r2SCAN+D3(BJ) predicts that an isolated sheet of monoclinic Mo2 S1 Se2 Te1 [Cm, monoclinic] (layer number N = 1) has a cleavage energy of 0.42 J m-2. N12 predicts that orthorhombic Ga1 Rh5 Y6 [Immm, orthorhombic] (remark: doubtful: it includes the strain energy of another functional's geometry) has an enthalpy of formation of -0.74 eV per atom. r2SCAN predicts that a neutral Cd vacancy (site 4 of 6) in Cd3HgS4 [P1] (32-atom cell) has an average displacement of first-nearest-neighbor atoms away from the defect site of -0.089 Å and a max. displacement of host atoms of 0.173 Å. LDA gives the (11-20) face of rhombohedral Ba1 Cu1 Ge1 Sr1 [R3m, rhombohedral] (film 10.8 angstroms in thickness) a workfunction of 2.90 eV. r2SCAN gives rhombohedral Bi2 Se3 [R-3c, rhombohedral] a theoretical band-gap energy of 0.92 eV. In the lab, Bi2 Se3 (phase not stated) shows a band gap of 0.3 eV (bulk, approximate). r2SCAN gives the (110) surface of CoPd2Al3 [P4/mmm] (4.1 Å film) a density of states within about 0.2 eV of the Fermi energy of 0.331 states/eV per atom, a spin polarization near the Fermi level of 4.82 % and a largest local spin magnetic moment μ_spin of 1.419 μ_B. LDA gives the (001) face of monoclinic Ag5 Pt7 [C2/m, monoclinic] (film 20.6 angstroms in thickness) a workfunction of 5.72 eV. r2SCAN+SOC predicts that the (101) face of tetragonal Ni3 W1 Zn2 [P4/mmm, tetragonal] (film 5.1 angstroms in thickness) has a density of states within about 0.2 eV of the Fermi energy of 0.732 states/eV per atom. AM05 predicts that orthorhombic Nb2 S8 Ti1 V1 [Cmmm, orthorhombic] has a density of states within about 0.4 eV of the Fermi energy of 0.605 states/eV per atom. MS-PBEl gives an isolated sheet of rhombohedral Se2 Sn1 [R-3m, rhombohedral] (3-layer stack) a theoretical direct band gap of 1.121 eV. When bulk Se2 Sn1 (CdI2 type, P-3m1) is measured, the smallest direct gap is 1.62 eV (single crystal, 300 K, forbidden direct transitions, optical absorption edge). PBEsol gives orthorhombic Ge2 Hf1 O8 Si1 [Immm, orthorhombic] a volume of 9.8 Å3/atom. r2SCAN gives K2MnF5 [P4/mmm] (remark: not the ground state; doubtful: two programs disagree under PBEsol) a C33 of 106.8 GPa and a VRH Poisson's ratio of 0.315. r2SCAN gives the (100) surface of Cs2SnHg2Te4 [C2/m] (8.1 Å film) an IP of 4.55 eV. r2SCAN gives substitutional Ag on the Pt site (site 2 of 2) in tetragonal Fe1 Ga2 Mn1 Pt2 Ti2 [P-4m2, tetragonal] (1/8 substitution) (remark: doubtful) a substitution energy E_sub of 2.36 eV. PBEsol gives Co3PtNi3 [P63/m] a lowest ω_opt(Γ) (< 0 if imaginary) of 104.3 cm^-1. LDA gives a neutral In-site vacancy (next to 6 Ca and 3 Zn) in trigonal Ca1 In1 Zn1 [P31m, trigonal] (27 atoms per supercell) a density of states within about 0.4 eV of the Fermi energy of 0.555 states/eV per atom. SevenNet-l3i5 (machine-learned potential) gives orthorhombic Ag3 Au1 Cr2 Pd2 [Fmmm, orthorhombic] (remark: doubtful: it relaxed to a cell whose proportions differ from the given one's by over 8%) a G_VRH of 37.56 GPa, a Young's modulus E in the Hill approximation of 101.5 GPa, a maximum zone-centre phonon frequency ω_max of the modelled cell of 189.8 cm^-1, a ΔE_mix vs. P4/mmm CrPdAu2 and P4/mmm CrPdAg2 of -10.48 meV/atom, a VRH Poisson's ratio of 0.351 and a longitudinal wave speed c_L in a polycrystal of 3.986 km/s. SCAN+rVV10 predicts that a neutral Al-site vacancy (site 1 of 3) in trigonal Al3 As3 In1 P1 [P3m1, trigonal] (32 atoms per supercell) (remark: doubtful: the moment doesn't fit the electron count, so bands are partly filled on this k-mesh) has a net spin magnetisation per cell of 1.556 μ_B and a largest local spin magnetic moment μ_spin of 0.206 μ_B. r2SCAN predicts that a neutral Cu-site vacancy in rhombohedral Cu1 Rh3 Y2 [R-3m, rhombohedral] (24 atoms per supercell) has a density of states within about 0.4 eV of the Fermi energy of 0.772 states/eV per atom. TM gives tetragonal Al7 Co5 Cu2 [P4/mmm, tetragonal] a density of states within about 0.4 eV of the Fermi energy of 0.404 states/eV per atom. HSE06 predicts that rhombohedral ordered Cd0.4Zn0.6Te [R3m, rhombohedral] has a theoretical width of the largest electronic gap close to E_F of 1.712 eV and a theoretical HOMO-LUMO gap of 1.712 eV. Measurements on Cd0.4Zn0.6Te (alloy, zincblende, F-43m) find an optical gap of 1.7 eV (film, direct, thermally evaporated, annealed at 400 C in Ar, UV-VIS-NIR spectroscopy). r2SCAN gives a neutral Sr-site vacancy in tetragonal As3 Pd4 Sb1 Sr2 [P-4m2, tetragonal] (30 atoms per supercell) an average displacement of first-nearest-neighbor atoms away from the defect site of -0.020 Å and a max. displacement of host atoms of 0.096 Å. vdW-DF3-opt1 predicts that the (010) face of monoclinic Be1 Se1 Te3 Zn3 [Cm, monoclinic] (film 6.2 angstroms in thickness) has an IP of 5.65 eV. PBEsol predicts that the (100) surface of V4N3 [I4/mmm] (6.1 Å film) has a workfunction of 3.66 eV. HSE06 predicts that the (110) surface of Mg2Cr2O7 [C2/m] (14.8 Å film) has an E_vac − E_CBM of 4.48 eV. LDA predicts that the (100) face of monoclinic Fe2 Ni5 [C2/c, monoclinic] (film 10.9 angstroms in thickness) has a net magnetic moment μ of 1.25 μB/atom. PBEsol predicts that Bi substituting for P in MgGeP2 [I-42d] (1 in 20) has a theoretical width of the largest electronic gap close to E_F of 1.125 eV and a theoretical HOMO-LUMO gap of 1.125 eV. Experimentally, undoped MgGeP2 (sphalerite, F-43m) has a band gap of 2.0 eV. r2SCAN+rVV10 predicts that the (100) surface of MoCr4 [I4/m] (12.9 Å film) has a workfunction of 4.48 eV. HSE06 predicts that a neutral N-site vacancy (next to 1 Ti and 5 Zr) in tetragonal ordered Zr0.75Ti0.25N [I4/mmm, tetragonal] (32-atom supercell, referenced to the pure elements) (remark: doubtful: it includes the strain energy of another functional's geometry) has a formation energy of 3.20 eV. PBEsol predicts that Ta substituting for Nb in Zr5NbCN5 [P4/mmm] (1 in 4) has a density of states within about 0.4 eV of the Fermi energy of 0.292 states/eV per atom. r2SCAN gives the (11-20) face of trigonal In3 Pd2 [P-3m1, trigonal] (film 4.5 angstroms in thickness) (remark: doubtful) a density of states within about 0.2 eV of the Fermi energy of 0.434 states/eV per atom. PBEsol predicts that a neutral Mg-site vacancy (site 1 of 2) in trigonal Hg2 Mg1 Te3 [P3m1, trigonal] (48 atoms per supercell) (remark: doubtful) has a net spin magnetisation per cell of 0.390 μ_B and a largest local spin magnetic moment μ_spin of 0.036 μ_B.